DFT results

Mn3GaC (Pm-3m), (100) surface by PET-MAD, on structures that it relaxed and DFT didn't (remark: on the Mn2C side of (100), nearest to Mn) => ΔE‡(H2* dissociation, MLIP//MLIP) 0.04 eV, MLIP transition-state energy for H2 dissociation on MLIP-relaxed structures -0.32 eV, co-adsorption energy of neighbouring H2 fragments from a machine-learning interatomic potential at its own optimised geometries -1.14 eV